We ran PBE0@PBE on a 2D sheet of HfSSe (2L, parallel, top-layer Se over bottom-layer S) and found that its theoretical band gap is 2.3 eV.